- aluminum (111) (clean starting surface, added hydrogen coverage 3.6 nm⁻²), recoil ejection of AlH from the surface, kick along the outward normal to the group AlH as a whole, which has 6 Al-Al bonds to the surface and whose Al lies 1.61 Å below the highest atom, 0.83 nm² cell at 0 K, one trajectory after a recoil of 3.645 eV: r2SCAN molecular dynamics force pulling the AlH back (at 114.55 fs) 0.27 eV/Å